Simulation summary

formula, symmetry, case, functional, result
hexagonal Pd₂Si, #189, "migration of the oxygen interstitial, top of the minimum-energy path for diffusion along [001], 1 Si in the first coordination shell of O", r2SCAN, d_min(O-Si) 1.60 angstrom; separation of the oxygen atom from the closest ideal O-neighboring silicon lattice site 1.11 angstrom; jump length of O 1.51 angstrom
RuSi, Pm-3m, "interstitial O, most stable site, O next to 2 Si", r2SCAN, d_min(O-Si) 1.71 angstrom; separation of the oxygen atom from the closest ideal O-neighboring silicon lattice site 1.46 angstrom
interstitial O at the (011) twin boundary in C54 TiSi2, -, "3.53 solute atoms per nm², with a the shortest axis and c the longest", r2SCAN, minimum O–Si separation 1.70 angstrom; minimum O–Ti separation 2.11 angstrom; net Bader charge of the O solute atom -1.74 e; expansion normal to the boundary relative to the clean boundary 0.18 angstrom
orthorhombic IrSi, #62, "V_Ir–O complex, O coordination: 2 Si + 1 Ir", r2SCAN, d_min(O-Si) 1.74 angstrom; d_min(O-Ir) 2.13 angstrom; off-centre distance of oxygen from the closest ideal iridium site (vacated) 1.16 angstrom